First-principles data

Calculations on a Si vacancy with added 3 H (charge 0; spin moment 1 μB; 3.3 Å into the Si from the interface; nearest its centre are H at 1.1 Å, H at 1.2 Å and H at 1.2 Å) in a stack of SiO2 on Si(001) (model 3) with PBEsol on HSE06 geometries (remark: atoms' shifts narrowly missed their lab check; one small model of the interface) yield an initial-state Si 2p binding-energy shift caused by the defect (one atom 2.5 Å from the defect's centre) of -0.27 eV, an initial-state Si 2p binding-energy shift caused by the defect (one atom 2.6 Å from the defect's centre, the lower in value of 2 sorts there) of -0.28 eV, an initial-state Si 2p binding-energy shift caused by the defect (one atom 2.6 Å from the defect's centre, the higher in value of 2 sorts there) of 0.07 eV, an initial-state Si 2p binding-energy shift caused by the defect (one atom 2.7 Å from the defect's centre) of -0.34 eV, an initial-state Si 2p binding-energy shift caused by the defect (one atom 3.6 Å from the defect's centre) of 0.01 eV and an initial-state Si 2p binding-energy shift caused by the defect (one atom 3.8 Å from the defect's centre) of 0.04 eV.